Simulation summary

r²SCAN+rVV10 predicts that K2La2US6 (C2/m) has a quadrupole coupling size (La) of 40.9 MHz and a highest NQR line (La) of 8.77 MHz.

r2SCAN predicts that CaScRh2 (P4/mmm) has a quadrupole coupling size (Sc) of 4.66 MHz, a highest NQR line (Sc) of 0.998 MHz, a field gradient Vzz (Rh) of 0.85 ×10²¹ V/m² and a field gradient's asymmetry (Rh) of 0.00.

r²SCAN+rVV10 gives C23H15BrO (P21) a quadrupole coupling size (Br) of 544 MHz and a highest NQR line (Br) of 273 MHz.

r2SCAN gives NaClO4 (sodium perchlorate) (Pnma) a quadrupole coupling size (Cl) of 0.807 MHz and a highest NQR line (Cl) of 0.404 MHz.

r2SCAN predicts that CrAuAl2 (P4/mmm) has a quadrupole coupling size (Al) of 5.26 MHz and a highest NQR line (Al) of 1.56 MHz.

r²SCAN+rVV10 predicts that Rb2NaTl3I6 (C2/m) has a quadrupole coupling size (Na) of 0.578 MHz and a highest NQR line (Na) of 0.300 MHz.

r2SCAN gives Zr5TaSb2 (I4/mcm) a quadrupole coupling size (Sb) of 171 MHz and a highest NQR line (Sb) of 45.5 MHz.

r2SCAN predicts that SrPd3Ag2 (P6/mmm) has a quadrupole coupling size (Pd) of 89.7 MHz, a highest NQR line (Pd) of 23.9 MHz, a field gradient Vzz (Ag) of -11.6 ×10²¹ V/m² and a field gradient's asymmetry (Ag) of 0.00.

r2SCAN gives TiCu8Zn2 (C2/m) a quadrupole coupling size (Zn) of 2.74 MHz and a highest NQR line (Zn) of 0.731 MHz.

r2SCAN gives BaScPt2Ga2 (P-3m1) a quadrupole coupling size (Sc) of 4.78 MHz, a highest NQR line (Sc) of 1.02 MHz, a field gradient Vzz (Ga) of 12.0 ×10²¹ V/m², a field gradient's asymmetry (Ga) of 0.00, a quadrupole coupling size (Ga) of 49.4 MHz and a highest NQR line (Ga) of 24.7 MHz.

r2SCAN predicts that ScCoAl (P-62m) has a quadrupole coupling size (Al) of 3.01 MHz and a highest NQR line (Al) of 0.889 MHz.

r²SCAN+rVV10 predicts that RbNaBeBr4 (P21/m) has a quadrupole coupling size (Na) of 1.08 MHz, a highest NQR line (Na) of 0.580 MHz, a field gradient Vzz (Be) of -0.053 ×10²¹ V/m², a field gradient's asymmetry (Be) of 0.64, a quadrupole coupling size (Be) of 0.068 MHz and a highest NQR line (Be) of 0.036 MHz.

r2SCAN gives Ba2Ca2Mg (I4/mmm) a quadrupole coupling size (Ca) of 0.190 MHz, a highest NQR line (Ca) of 0.041 MHz, a field gradient Vzz (Mg) of 0.08 ×10²¹ V/m², a field gradient's asymmetry (Mg) of 0.00, a quadrupole coupling size (Mg) of 0.379 MHz and a highest NQR line (Mg) of 0.114 MHz.

r2SCAN predicts that MgTiMoO6 (P42nm) has a quadrupole coupling size (Ti) of 4.72 MHz, a highest NQR line (Ti) of 0.956 MHz, a field gradient Vzz (Mo) of -2.50 ×10²¹ V/m², a field gradient's asymmetry (Mo) of 0.61, a quadrupole coupling size (Mo) of 1.33 MHz and a highest NQR line (Mo) of 0.375 MHz.

r2SCAN gives SrIn4Ga3 (P4/mmm) a quadrupole coupling size (In) of 107 MHz and a highest NQR line (In) of 17.7 MHz.

r2SCAN predicts that Rb2LaNb2O7 (Cmcm) has a quadrupole coupling size (La) of 35.5 MHz, a highest NQR line (La) of 7.56 MHz, a field gradient Vzz (Nb) of -4.02 ×10²¹ V/m², a field gradient's asymmetry (Nb) of 0.19, a quadrupole coupling size (Nb) of 31.1 MHz and a highest NQR line (Nb) of 5.16 MHz.